[r2SCAN ΔSCF] amorphous HfO2 between Ti3AlC(001) electrodes, Al atom (bonded to 1 N at 2.07 Å and 5 Ti at 2.65 to 3.00 Å; bonded to the added N; in the electrode's outer plane) at interstitial N (0.3 Å outside the electrode's outer plane) in a stack (remark: atoms' shifts narrowly missed their lab check; one small model of the interface; the stack's own moments are left out; the frozen core made Al's shifts 12% off in test molecules): ΔE_B(Al 2p) relative to the electrode-interior average without the defect = 0.10 eV
[r2SCAN+rVV10] amorphous SiO2 with 1.4 free OH per nm², ligand transfer O* + Hacnac → O-H* + acnac* (acnac = 4-iminopent-2-en-2-olate), which hands acnac to a top Si atom (originally bonded to 4 O), 1.45 nm² cell (remark: another Si also takes a fifth neighbour, which the equation doesn't show; one patch of a glass that a learned potential made; the site is in a strained three-membered ring; the surface is metastable, as it has a lower form): ZPE(TS) − ZPE(adsorbed state) = -0.03 eV, ZPE(TS) − ZPE(separated reactants) = 0.03 eV, ΔZPE_ads (before reaction) = 0.06 eV, ZPE correction to the reaction energy (separated reactants → product) = 0.02 eV
[DFT-PBEsol] Mn-doped layered hexagonal ZnO (16.7% of cation sites, layers held flat), stress-free, one quasi-random Zn40Mn8O48 cell (remark: not checked against measurements): unit-cell parameter a = 3.438 Å, c-axis lattice parameter = 4.480 Å
[DFT-r2SCAN] cubic GaAs, C(As)–As(Ga), charge 0, C3v symmetry, local vibrational mode: the 2nd highest of 2: proportion of the vibrational mode's kinetic energy localised on the carbon of the defect = 0.94, angle between ⟨111⟩ and the displacement of the defect C atom = 0 degrees
[optB88-vdW//rev-vdW-DF2] decomposition of surface-bound Al(N(CH₃)₂)(C5H5) into adsorbed Al(N(CH₃)₂) and cyclopentadienyl fragments on the (110) face of RuAl terminated by aluminum and ruthenium (remark: this method puts whole depositions too far uphill; an adsorbate's ring lies on the surface, and has nearly left its metal): reaction energy E_rxn, non-interacting separate adsorbates = -0.08 eV
[r2SCAN on HSE06 geometries] alpha-Al₂O₃ (space group R-3c), Cuᵢ–Mg(Al), charge +1, spin 1/2, about C1 symmetry, nucleus: Al with 6 O at 1.82 to 1.98 Å and 1 Cu at 2.26 Å, 2.26 Å from the atom with the most spin: ²⁷Al C_Q = -2.02 MHz, integrated spin magnetization in the atom's Voronoi volume = -0.003 electrons
[r2SCAN ΔSCF on r2SCAN+rVV10 geometries] AlN(0001), with three F for every four top Al atoms, F atom (bonded to W; F-W 1.80 Å; one of 3 alike) of intact adsorbed WF6, coverage 1.00 per nm² (remark: its lab check passed, but had no case like this; the slab has an unscreened polarization field; the slab's own field lowers the top's lines by roughly 0.55 eV against the substrate's; a bond of the surface opens; less sure, as electrons probably drifted into a level that the hole pulls down): E_B(F 1s) (adsorbate-free surface E_vac = 0, calibrated to one experimental line) = 693.29 eV
[HSE06 on r2SCAN+rVV10 geometries] bilayer of MoSiGeN4 (N-Ge-N-Mo-N-Si-N from the bottom) on MoSi2N4 in AbBcBbA CbBaBbC stacking, sites lettered from the bottom, anions in capitals, strained to a common lattice (remark: not checked against measurements): calculated E_g = 1.58 eV